First-principles data

When F2 adsorbed on Si(100)-(2×1), with one OH and one H on each dimer, and every OH on the same side of the row (coverage 0.85 per nm², reacted: split into 2 × F (on Si), 1 F-F bond opened) is calculated with rev-vdW-DF2//r²SCAN+rVV10 (remark: not checked against measurements), the reactive adsorption energy from the gas (negative if exothermic) is -7.74 eV.